Computed values

[PBEsol] TaCs2Br2I4 (space group C2/m), (110)-oriented surface, 12.9 Å film: vacuum work function = 3.77 eV
[HSE06] Al2CuSc3 (space group P4/mmm), (101)-oriented surface, 12.3 Å film: vacuum work function = 3.55 eV
[HSE06] FeIr2 (space group C2/m), (100) surface, 4.7 Å film (remark: not the ground state; doubtful): vacuum work function = 5.03 eV
[r²SCAN] Pd5Ag, (010) film, about 12 Å thick, with Ni for the outermost Pd: vacuum work function = 4.58 eV
[PBEsol+SOC] Ir2BaB2 (space group I4/mmm), (101)-oriented surface, 11.1 Å film: vacuum work function = 4.18 eV
[LDA] Sn6PdPt2 (space group P-3m1), (10-10)-oriented surface, 3.9 Å film: vacuum work function = 4.75 eV
[PBEsol] YBa2S3, (010) film, about 13 Å thick (on the ordered crystal's own axes), with O for the outermost S: vacuum work function = 2.41 eV
[r2SCAN+SOC] MoTaHf2Si2 (space group Pmn21), (100)-oriented surface, 3.5 Å film: vacuum work function = 3.83 eV
[BEEF-vdW] Ca2Zn3Ge (space group Pmc21), (110) surface, 7.6 Å film: vacuum work function = 4.33 eV
[PBEsol] Pt6Ag5 (space group C2/m), (100) surface, 14.7 Å film: vacuum work function = 5.37 eV
[TM] Sn2In (space group I4/mmm), (001)-oriented surface, 14.7 Å film (remark: doubtful: the cell isn't fully relaxed): vacuum work function = 4.03 eV
[r²SCAN] Ni6MgGe6 (space group P6/mmm), (10-11)-oriented surface, 11.4 Å film: vacuum work function = 3.91 eV
[PBEsol] SrMgPdAg (space group R3m), (11-20) surface, 9.2 Å film: vacuum work function = 3.51 eV
[PBEsol] Y2Mg4Ca3 (space group P-3m1), (0001)-oriented surface, 10.2 Å film: vacuum work function = 2.62 eV
[r²SCAN] In4MgSr5, (110) film, about 9 Å thick, with Ga for the outermost In: vacuum work function = 3.04 eV
[HISS] CuAg9 (space group P4/m), (110)-oriented surface, 4.5 Å film (remark: doubtful: the k-mesh, or the interpolation on it, may be too coarse): vacuum work function = 3.96 eV
[PBEsol] CrP2 (space group C2/m), (100) surface, 17.6 Å film: vacuum work function = 4.63 eV
[LDA] ScLa2Te2S2 (space group I4/mmm), (100)-oriented surface, 11.9 Å film: vacuum work function = 3.53 eV
[HSE12s] NbTi2C, (100) film, about 10 Å thick (on the ordered crystal's own axes), with Hf for the outermost Ti: vacuum work function = 3.85 eV
[WC] In2AgAu2 (space group Pmmn), (010)-oriented surface, 9.3 Å film: vacuum work function = 4.22 eV
[LDA] Zr2O (space group P-3m1), (11-20)-oriented surface, 4.9 Å film: vacuum work function = 2.58 eV
[PBEsol] AuCuZn2 (space group Pmmn), (100) surface, 4.4 Å film: vacuum work function = 4.68 eV
[r2SCAN+SOC] Sn6InCu3Au2 (space group P-3m1), (10-10)-oriented surface, 11.2 Å film: vacuum work function = 4.34 eV
[PBEsol] BaMgBi2 (space group P4/nmm), (100) surface, 9.3 Å film: vacuum work function = 3.60 eV